{"compound": "Sn2As2Te5", "space_group": "P-3m1", "system": "+2% biaxial strain in the (0001) plane, other dimensions held", "method": "DFT-LDA", "E_strained − E_unstrained [meV per atom]": 8.378, "average in-plane stress (tensile positive) [GPa]": 2.247}
{"compound": "21R-SiC", "system": "+2.4% [1-100] uniaxial strain", "method": "GGA-PBEsol", "E_strained − E_unstrained [meV per atom]": 8.394, "σ (uniaxial, tension positive) [GPa]": 10.79}
{"compound": "rock-salt CsF", "system": "under biaxial strain of +2.25% in the (001) plane", "method": "PET-MAD-S 1.6 (machine-learned potential)", "E_strained − E_unstrained [meV per atom]": 4.379, "average in-plane stress (tensile positive) [GPa]": 1.066}
{"compound": "BiAlScLiO6", "space_group": "No. 146", "system": "+3% [1-100] uniaxial strain", "method": "PET-OMat-S (machine-learned potential)", "E_strained − E_unstrained [meV per atom]": 5.062, "σ (uniaxial, tension positive) [GPa]": 4.702}
{"compound": "tetragonal KN3", "space_group": "No. 140", "system": "-1% [100] uniaxial strain", "method": "PET-OMAD-S (machine-learned potential)", "E_strained − E_unstrained [meV per atom]": 0.191, "σ (uniaxial, tension positive) [GPa]": -0.388}
{"compound": "VGaFe2", "space_group": "No. 225", "system": "under biaxial strain of -0.75% in the (001) plane", "method": "PET-MAD-S 1.6 (machine-learned potential)", "E_strained − E_unstrained [meV per atom]": 1.957, "average in-plane stress (tensile positive) [GPa]": -3.646}
{"compound": "SnNiLuLi", "space_group": "No. 216", "system": "under biaxial strain of -2% in the (001) plane", "method": "r²SCAN", "E_strained − E_unstrained [meV per atom]": 7.984, "average in-plane stress (tensile positive) [GPa]": -3.985}
{"compound": "IrCuK2H6", "space_group": "No. 164", "system": "under biaxial strain of +1% in the (0001) plane", "method": "PBEsol+SOC", "E_strained − E_unstrained [meV per atom]": 0.446, "average in-plane stress (tensile positive) [GPa]": 0.513}
{"compound": "NaSbSe2", "space_group": "No. 166", "system": "under biaxial strain of -1.5% in the (11-20) plane", "method": "PET-OMat-S (machine-learned potential)", "E_strained − E_unstrained [meV per atom]": 2.689, "average in-plane stress (tensile positive) [GPa]": -1.089}
{"compound": "CdAg2SiSeTe3", "space_group": "No. 8", "system": "under biaxial strain of -1.2% in the (100) plane", "method": "GGA-PBEsol", "E_strained − E_unstrained [meV per atom]": 1.953, "average in-plane stress (tensile positive) [GPa]": -0.892}
{"compound": "In2ScYN4", "space_group": "No. 99", "system": "under biaxial strain of -1% in the (001) plane", "method": "GGA-PBEsol", "E_strained − E_unstrained [meV per atom]": 2.394, "average in-plane stress (tensile positive) [GPa]": -3.084}
{"compound": "Mg2Ag2Sr3P4", "space_group": "No. 164", "system": "under biaxial strain of +1% in the (10-10) plane", "method": "GGA-PBEsol", "E_strained − E_unstrained [meV per atom]": 1.671, "average in-plane stress (tensile positive) [GPa]": 1.163}
{"compound": "infinite-layer NiLaO2", "system": "under biaxial strain of -2% in the (100) plane", "method": "r²SCAN", "remark": "doubtful", "E_strained − E_unstrained [meV per atom]": 10.42, "average in-plane stress (tensile positive) [GPa]": -6.667}
{"compound": "GaInCu2S4", "space_group": "No. 82", "system": "+5.4% [001]/[110] shear strain", "method": "PET-OMat-S (machine-learned potential)", "E_strained − E_unstrained [meV per atom]": 7.524, "shear stress component [GPa]": 2.223}
{"compound": "YAgSSe", "space_group": "Cmm2", "system": "+2.25% uniaxial strain along [010]", "method": "r²SCAN", "E_strained − E_unstrained [meV per atom]": 3.143, "σ (uniaxial, tension positive) [GPa]": 1.909}
{"compound": "BiLaNa2TeS3", "space_group": "No. 6", "system": "[001] axis strained by +1%, remaining dimensions unchanged", "method": "DFT-LDA", "E_strained − E_unstrained [meV per atom]": 0.692, "σ (uniaxial, tension positive) [GPa]": 0.795}
{"compound": "ordered CaS0.5Se0.5", "space_group": "No. 166", "system": "[0001] axis strained by +1.5%, remaining dimensions unchanged", "method": "GGA-PBEsol", "E_strained − E_unstrained [meV per atom]": 1.566, "σ (uniaxial, tension positive) [GPa]": 1.437}
{"compound": "Sn2CdPbSe4", "space_group": "No. 10", "system": "under biaxial strain of +1.6% in the (001) plane", "method": "GGA-PBEsol", "E_strained − E_unstrained [meV per atom]": 2.886, "average in-plane stress (tensile positive) [GPa]": 1.102}
{"compound": "LiZnP", "space_group": "F-43m", "system": "-3% biaxial strain in the (111) plane, other dimensions held", "method": "GGA-PBEsol", "E_strained − E_unstrained [meV per atom]": 18.58, "average in-plane stress (tensile positive) [GPa]": -6.427}
{"compound": "Al2Se5", "space_group": "No. 12", "system": "[010] axis strained by -3%, remaining dimensions unchanged", "method": "r2SCAN+rVV10", "E_strained − E_unstrained [meV per atom]": 7.747, "σ (uniaxial, tension positive) [GPa]": -3.301}
{"compound": "8H-ZnS", "system": "under biaxial strain of +0.8% in the (11-20) plane", "method": "r²SCAN", "E_strained − E_unstrained [meV per atom]": 1.105, "average in-plane stress (tensile positive) [GPa]": 1.129}
{"compound": "BN", "space_group": "No. 187", "system": "[1-100] axis strained by -4.5%, remaining dimensions unchanged", "method": "GFN1-xTB (tight binding)", "E_strained − E_unstrained [meV per atom]": 52.89, "σ (uniaxial, tension positive) [GPa]": -42.27}
{"compound": "TlAuI2", "space_group": "C2/m", "system": "+1% uniaxial strain along [001]", "method": "SCAN+rVV10", "E_strained − E_unstrained [meV per atom]": 0.165, "σ (uniaxial, tension positive) [GPa]": 0.144}
{"compound": "rock-salt GaN", "system": "-3% (111) biaxial strain, out-of-plane dimension fixed", "method": "GGA-PBEsol", "E_strained − E_unstrained [meV per atom]": 34.73, "average in-plane stress (tensile positive) [GPa]": -21.13}